Ca₂Pd₅Bi₃ (space group Cmc2₁, orthorhombic) by r²SCAN -> maximum ρλ over the transport axes 95.4 ×10⁻¹⁶ Ω m²